Calculated properties

r2SCAN+rVV10 predicts that the band of the scissor of NH2 bonded to Hf and Si (mixed with the scissor of NH2 bonded to Si; 2 modes per cell) at the reacting site after the step N-H* + HfCl4 → N-HfCl3* + HCl on SiO2(101) (α-cristobalite, 4.9 NH2/nm²) (cell area 1.6 nm²) (remark: one of several forms of this termination; the product may have lower forms) has a share of the named motion in the band of 78 %.